crystal; space group; system; functional; result
TaTi3Co12; Immm; at 4.5 GPa; DFT-PBEsol; net spin moment 0.65 μB per atom
GaYB6N8; Pmm2; at 1 GPa; DFT-r2SCAN; calculated Eg 0.00 eV